DFT results

quartz-type germanium(IV) oxide, F_{O}-Al_{Ge} pair, charge -1, spin 1/2, about C1 symmetry, nucleus: Al with 3 O at 1.72 to 1.74 Å and 1 F at 1.73 Å, part of the defect, 3.28 Å from the atom with the most spin; HSE06 (remark: this charge is never the stable one; the isotropic part lacks core polarization); a_iso(²⁷Al): 0.51 MHz; ²⁷Al anisotropic hyperfine constant b (A∥ = a + 2b): 0.65 MHz